Q: What does r²SCAN+U give for BaFeTeO₆ (P312)?
A: The E_form is -1.82 eV atom⁻¹.

Q: What does r²SCAN+rVV10 and r²SCAN give for germanium ditelluride (I-42d)?
A: The single-crystal elastic constant C11 is 32.6 GPa, the single-crystal elastic constant C12 is 0.6 GPa, the single-crystal elastic constant C13 is 22.0 GPa, the single-crystal elastic constant C33 is 33.8 GPa, the single-crystal elastic constant C44 is 22.7 GPa and the single-crystal elastic constant C66 is 9.2 GPa.

Task: estimate the r²SCAN result for Hf₂GaC (P6₃/mmc).
Answer: phonon energy at which the cumulative resistivity at 77 K reaches 50% of its total 10 meV

Q: What does r²SCAN give for Hg₂ZnS₃ (Cmc2₁)?
A: The maximum longitudinal piezoelectric stress coefficient is 0.53 C/m2, the maximum longitudinal piezoelectric coefficient d33* is 9.1 pC/N, the largest piezoelectric shear constant d is 17.8 pC/N, the absolute value of the hydrostatic piezoelectric charge coefficient is 1.1 pC/N, the maximum longitudinal piezoelectric voltage coefficient is 59.1 mV m/N and the maximum thickness-mode electromechanical coupling coefficient k_t² is 1.8 %.

Task: estimate the r²SCAN+rVV10 result for SrCa₅Te₆ (C2/m).
Answer: calculated band gap 1.91 eV

Q: What does r²SCAN give for Bi₆TeO₁₂ (R-3) (remark: without LO-TO splitting)?
A: The ω_max(Γ) is 706 cm^-1.

Q: What does r²SCAN + SOC give for holes in Ba2CaSi4B2O14 (I-42m) (remark: The holes are so heavy that they may hop rather than move in bands, which the calculation assumes)?
A: The thermoelectric power at 600 K and a carrier density of 1e+18 cm⁻³ is 855 μV/K, the thermoelectric power at 600 K and a carrier density of 1e+19 cm⁻³ is 656 μV/K, the thermoelectric power at 600 K and a carrier density of 1e+20 cm⁻³ is 458 μV/K and the thermoelectric power at 600 K and a carrier density of 1e+21 cm⁻³ is 260 μV/K.

Task: estimate the r²SCAN result for Ni₃Cu (Pm-3m) (at 300 K).
Answer: size of cubic forces relative to harmonic forces in per cent for classical thermal motion 16, % of heat-carrying phonon scattering from 4ph processes 14 and percentage contribution of tunneling to thermal conductivity 1

Q: What does PBEsol + SOC give for ScPtGe (Pnma)?
A: The plasma energy ħω_p along a is 3.3 eV, the Drude plasma frequency along b is 4.4 eV and the plasma frequency ωp along c is 2.9 eV.

Q: What does r²SCAN give for KScF4 (C2/m)?
A: The highest polar longitudinal optical phonon frequency is 635 cm^-1.

Q: What does r²SCAN give for Na2Dy2B2TeO10 (P21/c) (at 300 K)?
A: The phonon frequency below which 50% of the heat is carried for a grain size of 100 nm is 63 cm^-1 and the phonon frequency below which 90% of the heat is carried for a grain size of 100 nm is 205 cm^-1.

Task: estimate the r²SCAN+U result for AgNiInF₆ (P-31c) (at 300 K).
Answer: lattice thermal conductivity (kL) 1.5 W/(m·K), lattice contribution to thermal conductivity in the isotopically pure limit 1.5 W/(m·K), κL at 100 nm grain size 1.3 W/(m·K), phonon thermal diffusivity Dph 0.60 mm²/s, CV 2.48 MJ/(m³ K) and heat-capacity-weighted anharmonic linewidth (% of frequency) 4.1

Q: What does r²SCAN give for ditantalum carbide (Pbcn)?
A: The average on-site harmonic force constant for tantalum is 296 N/m and the average on-site harmonic force constant for carbon is 296 N/m.

Q: What does r²SCAN + SOC give for electrons in C2H6Ag2N12 (C2/c) (remark: The undoped crystal's own electrons and holes change the coefficient by 10 μV/K or more up to 10¹⁹ per cm³ at 600 K and up to 10²⁰ at 900 K, and the second set's often at heavier doping and lower temperature too. Those values, of which some even have their sign reversed, hang on the gap, and on giving electrons and holes the same relaxation time. r2SCAN usually makes a gap too narrow. HSE06 gives these bands a gap of 1.70 eV; The electrons are so heavy that they may hop rather than move in bands, which the calculation assumes)?
A: The thermoelectric power at 900 K and a carrier density of 1e+18 cm⁻³ is 423 μV/K, the thermoelectric power at 900 K and a carrier density of 1e+19 cm⁻³ is 286 μV/K, the thermoelectric power at 900 K and a carrier density of 1e+20 cm⁻³ is -319 μV/K and the thermoelectric power at 900 K and a carrier density of 1e+21 cm⁻³ is -167 μV/K.

Q: What does r²SCAN+U give for MnSnF₆ (R-3)?
A: The constant-volume specific heat capacity at 298 K is 0.584 J g⁻¹ K⁻¹.

Q: What does r²SCAN give for Ti₄GaC₂ (Cmcm)?
A: The 1D u_rms(Ti) at 298 K is 0.059 Å, the 1D u_rms(Ga) at 298 K is 0.068 Å and the 1D u_rms(C) at 298 K is 0.063 Å.

Task: estimate the r²SCAN + SOC result for hole transport in Hf₃TiO₈ (P-1).
Answer: thermoelectric power at 600 K and a carrier density of 1e+18 cm⁻³ 758 μV/K, thermoelectric power at 600 K and a carrier density of 1e+19 cm⁻³ 560 μV/K, thermoelectric power at 600 K and a carrier density of 1e+20 cm⁻³ 362 μV/K and thermoelectric power at 600 K and a carrier density of 1e+21 cm⁻³ 166 μV/K

Task: estimate the r²SCAN and r²SCAN+rVV10 result for SeO2 (P42/mbc).
Answer: highest polar longitudinal optical phonon frequency 945 cm^-1

Task: estimate the r²SCAN+U+rVV10 result for fresnoite-type (NH₄)₂V₃O₈.
Answer: nearest-neighbour N–H distance 1.02 Å and nearest-neighbour V–O distance 1.60 Å

Q: What does r²SCAN give for dizinc stannate (P4₁22) (at 600 K)?
A: The frequency at 50% cumulative lattice thermal conductivity is 49 cm^-1 and the frequency at 90% cumulative lattice thermal conductivity is 93 cm^-1.

Q: What does r²SCAN give for Sr6Bi2O11 (P1)?
A: The barrier height for polarisation switching, upper bound is 73.3 meV atom⁻¹, the potential-well depth of the polar phase (upper limit) is 33.7 meV atom⁻¹, the upper limit on the intrinsic ferroelectric switching field Esw is 290 MV/cm and the E_nonpolar − E_polar is 70.0 meV atom⁻¹.

Q: What does HSE06 + SOC give for n-type conduction in AgCuCdGeSe₄ (I-4)?
A: The maximum power factor per unit relaxation time (PF/τ) at 300 K is 1.2 ×10¹⁰ W/(m K² s), the maximum power factor per unit relaxation time (PF/τ) at 600 K is 3.2 ×10¹⁰ W/(m K² s) and the maximum power factor per unit relaxation time (PF/τ) at 900 K is 8.4 ×10¹⁰ W/(m K² s).

Task: estimate the HSE06 result for Sr₂Ti₇O₁₆ (R-3).
Answer: high-frequency dielectric constant 5.53, refractive index 2.35, birefringence 0.078, sub-bandgap reflectance 0.163 and high-frequency polarizability α∞ 38.5 Å³ per formula unit

Q: What does r²SCAN give for Na5Al(PO4)2F2 (P-3)?
A: The vibrational Helmholtz energy A_vib at 50 K is 76 meV atom⁻¹, the vibrational Helmholtz energy A_vib at 100 K is 75 meV atom⁻¹, the vibrational Helmholtz energy A_vib at 200 K is 65 meV atom⁻¹, the vibrational Helmholtz energy A_vib at 298 K is 49 meV atom⁻¹, the vibrational Helmholtz energy A_vib at 600 K is -35 meV atom⁻¹ and the vibrational Helmholtz energy A_vib at 1000 K is -200 meV atom⁻¹.